Simulation summary

When interstitial Ge in Ag2GeS3 (Cmc21) is calculated with r²SCAN with HSE06 band edges (remark: further charges may be stable), the FWHM at room temperature of the luminescence from hole capture by a centre of charge 0 is 0.35 eV.

We ran r²SCAN with HSE06 band edges on a Vac$_\text{B}$ center in CaMgB$_{14}$ (#74) (8h site at (0, 0.14, 0.38)) and found that its FWHM at room temperature of the luminescence from hole capture by a centre of charge 0 is 0.30 eV.

When a Sb$_\text{Ge}$ center in clinopyroxene CaZnGe$_{2}$O$_{6}$ is calculated with r²SCAN with HSE06 band edges (remark: further charges may be stable), the FWHM at room temperature of the luminescence from hole capture by a centre of charge -1 is 0.68 eV.

We ran r²SCAN+rVV10 with HSE06 band edges on a Cl$_\text{Se}$ center in GeAsSe (#52) and found that its FWHM at room temperature of the luminescence from hole capture by a centre of charge 0 is 0.40 eV.

When a Mo$_\text{i}$ center in wurtzite GaN (#186) is calculated with HSE06 (remark: further charges may be stable), the FWHM at room temperature of the luminescence from electron capture by a centre of charge +3 is 0.52 eV.

When a vanadium-for-La substitution in BaLaAuTeSe$_{2}$ (#63) is calculated with r²SCAN+rVV10 with HSE06 band edges (remark: further charges may be stable), the FWHM at room temperature of the luminescence from electron capture by a centre of charge 0 is 0.33 eV.

When a Vac$_\text{F}$ center in La$_{2}$NBr$_{2}$F (#72) is calculated with r²SCAN with HSE06 band edges, the FWHM at room temperature of the luminescence from hole capture by a centre of charge 0 is 0.48 eV.

When a Se$_\text{S}$ center in ordered BaSe$_{0.25}$S$_{0.75}$ (#65) (4e site (0.25, 0.25, 0)) is calculated with r²SCAN+rVV10 with HSE06 band edges, the FWHM at room temperature of the luminescence from electron capture by a centre of charge +1 is 0.34 eV.

We ran r²SCAN with HSE06 band edges on a N$_\text{O}$ center in Na$_{2}$Ba$_{2}$UO$_{2}$S$_{4}$ (#2) (remark: further charges may be stable) and found that its FWHM at room temperature of the luminescence from electron capture by a centre of charge 0 is 0.40 eV.

We ran r²SCAN with HSE06 band edges on a Vac$_\text{O}$ center in N-Nb$_{2}$O$_{5}$ (Wyckoff site 4i, x = 0.3, y = 0, z = 0.78) (remark: further charges may be stable; By its imaginary polar vibration the perfect crystal would distort at 0 K, and these numbers are for the undistorted form) and found that its FWHM at room temperature of the luminescence from hole capture by a centre of charge +1 is 0.68 eV.

We ran r²SCAN+rVV10 with HSE06 band edges on a Ba$_\text{Tb}$ center in BaTb$_{2}$S$_{4}$ (#62) (4c site (0.07, 0.25, 0.39)) (remark: further charges may be stable) and found that its FWHM at room temperature of the luminescence from electron capture by a centre of charge 0 is 0.45 eV.

When a Vac$_\text{S}$ center in RbPt$_{2}$S$_{3}$ (#166) is calculated with r²SCAN with HSE06 band edges, the FWHM at room temperature of the luminescence from electron capture by a centre of charge +1 is 0.32 eV.